First-principles data

MgPb3S3Se in R3m, As substituting for Se, 1 in 4 by hybrid DFT (HSE06) => computed largest energy gap near the Fermi level 0.403 eV, computed energy of the lowest unoccupied state relative to the highest occupied state 0.000 eV